DFT-PBEsol gives a single W adatom on Ta(110) with 0.25 ML Mn substituted into the top layer (remark: a lower site may have been missed; the clean slab's structure differs between functionals; the added element's arrangement is assumed) a closest Mn separation at the energetically most favourable adsorption site of 2.21 Å, an adatom height at the lowest-energy site, relative to the outermost atom of the clean surface of 1.19 Å, a Bader charge in the most favourable adsorption site of -0.54 e and an abs(m<sub>s</sub>) of the adatom from Hirshfeld partitioning, lowest-energy adsorption site of 0.01 μB.